First-principles data

Fe migration by the interstitial mechanism in Ta5N6 [P63/mcm] was studied in DFT-r2SCAN (remark: not checked against measurements; the ideal crystal is unstable in this method; a lower path may be missing; may be a little too low, as the path may rely on the cell's periodic images), where its migration barrier within the (001) plane equals 3.78 eV, its upper-bound activation energy for migration in three dimensions equals 6.89 eV and its transition-state solution energy of Fe, highest saddle, vs. elemental bulk Fe equals 6.10 eV.
Si_Al in alpha-aluminium oxide [#167] (net spin 1 μB at charge -2 and 0 μB at charge -3) was studied in DFT-r2SCAN (remark: one vibration describes it poorly; one charge would lose its carrier to a band; such values missed their lab check), where its mean number of phonons emitted (Huang–Rhys factor) on relaxing in charge state -2 from the charge -3 geometry equals 57, its effective vibrational energy ħΩ of the charge -2 state along the -2/-3 configuration coordinate equals 42 meV, its effective vibrational energy ħΩ of the charge -3 state along the -2/-3 configuration coordinate equals 38 meV and its emission FWHM at 0 K for hole capture in charge state -3 equals 0.61 eV.
Within r2SCAN+rVV10, the reaction O-H* + Si2H6 → O-SiH3* + SiH4 (first ligand exchange) on amorphous InGaZnO4 with 6.9 OH per nm² (1.16 nm² cell) (remark: one patch of a glass that a learned potential made) is found to have a pre-reaction HOMO level of the slab relative to E_vac of -5.86 eV, a vacuum-referenced LUMO level of the slab prior to the reaction of -3.99 eV, an outward dipole moment of the cell at the transition state relative to the unreacted surface of -0.19 e Å and a q_Hirshfeld(reacting O) at the TS of -0.21 e.
Within RPBE//rev-vdW-DF2, the reaction chd* → cyclo[CH2CHCHCHCHCH]* + H* on Ir(111) precovered with 3.1 acac per nm² (1.61 nm² cell, acac: acetylacetonate, chd: 1,3-cyclohexadiene) (remark: the layer has a lower arrangement that the search missed; the layer rearranges into a higher form than its reference, and a lower one may exist; the search may have missed a lower arrangement of the layer; the reactant is unbound in this method, so this means little) is found to have an ETS − EIS, with the adsorbed reactant as initial state of 2.75 eV.
Within DD-r2SCAN, Sc on Ga's site next to interstitial N in wurtzite GaN [P63mc] (net spin 2 μB at charge +1 and 1 μB at charge 0) (remark: such barriers missed their lab check, and real ones can be far lower) is found to have a Marcus barrier for electron capture in charge state +1 of 0.17 eV, an Eb,p (classical, CC diagram, q = 0 before capture) of 0.16 eV and a Marcus hole-capture barrier, q = 0 of 0.05 eV.
Within r2SCAN+rVV10, a loss peak (mostly the O-H stretch of hydrogen-bonded OH bonded to Hf and Si) in the infrared difference spectrum (after less before, reacting groups only, field normal to the surface, 20 cm-1 line width) of the step O-HfBr3* + NH3 → O-HfBr2(NH2)* + HBr (earlier: HfBr4 binds at O-H and loses Br as HBr) on α-cristobalite SiO2(101) with a single-silanol density of 4.9 nm⁻² (1.6 nm² cell) (remark: such values missed their lab check in r2SCAN+rVV10; the product may have lower forms) is found to have a band position (harmonic approximation) of 3511 1/cm.
Within r2SCAN with semicore states, an In atom (bonded to 6 O at 2.12 to 2.39 Å) in amorphous In-Ga-O with In:Ga = 3:1 (defect-free, quenched sample 5) (remark: such values missed their lab check, which had only other elements; a learned potential made the glass; the sign means little, as η is near 1) is found to have a ¹¹⁵In quadrupolar coupling constant C_Q of 212 MHz.
Within DFT-r2SCAN, the interstitial-substitutional C-F pair, with F replacing Ru and displaced from the ideal lattice site, in ruthenium metal [#194] (96-site supercell, 3.54 Å apart, sharing no host neighbours, C beside 6 Ru, F beside 3 Ru) is found to have a change in relaxation volume upon pair formation of -0.3 Å³, a maximum host-atom displacement of 0.14 Å, a C Bader charge of -0.86 e, a shortest C-Ru interatomic distance of 1.98 Å, a F Bader charge of -0.68 e and a shortest F-Ru interatomic distance of 2.16 Å.